Calculated properties

Formula & Space group & Functional & ΔHf [eV atom⁻¹] \\
\hline
GaNiNa2O4 & P2/m, no. 10 & r²SCAN+U & -1.73 \\
Ru6VTi5 & Immm, no. 71 & r2SCAN & -0.74 \\